DFT results

1. FeSi-type RuSi [P213], Cl replacing Si (Cl_Si): r2SCAN Bader charge on Cl for defect charge state q = +1 -0.46 e, Bader charge on Cl for defect charge state q = 0 -0.47 e
2. 2H-WSe2 [P63/mmc], Cl on Se's site: r²SCAN+rVV10 Bader charge on Cl for defect charge state q = +1 -0.57 e
3. wurtzite GaN [P63mc], interstitial Cl: r2SCAN Bader charge on Cl for defect charge state q = +1 -0.17 e, Bader charge on Cl for defect charge state q = -1 -0.74 e
4. WO3 [P21/c], Cl replacing O (Cl_O), 4e Wyckoff site, 2 W neighbours, mean distance 1.97 Å: r2SCAN Bader charge on Cl for defect charge state q = +1 -0.54 e
5. AlSb, Cl replacing Sb (Cl_Sb): r²SCAN+rVV10 Bader charge on Cl for defect charge state q = +2 -0.91 e, Bader charge on Cl for defect charge state q = 0 -0.96 e, Bader charge on Cl for defect charge state q = -2 -0.94 e
6. GaAs, Cl interstitial defect (Cl_i): r2SCAN Bader charge on Cl for defect charge state q = +1 -0.59 e, Bader charge on Cl for defect charge state q = -1 -0.76 e
7. 3C-SiC [F-43m], Cl interstitial defect (Cl_i): r2SCAN Bader charge on Cl for defect charge state q = +1 -0.69 e, Bader charge on Cl for defect charge state q = 0 -0.65 e
8. 3R-MoS2 [R3m], Cl replacing S (Cl_S), site 3a, first coordination shell 3 × Mo, average site–Mo distance 2.40 Å: r²SCAN+rVV10 (remark: this charge state isn't settled) Bader charge on Cl for defect charge state q = -1 -0.58 e